Calculated properties

We ran HSE12s on a (100)-oriented Y2Sc2AlN5 surface (C2/m) (d_slab = 18.8 Å) and found that its theoretical band gap is 0.25 eV.